Calculations on RhCuTe4 in P2/m with r2SCAN yield a minimum first-shell distance around Te of 2.580 Å and a maximum distance from Te to its first-shell neighbors of 3.106 Å.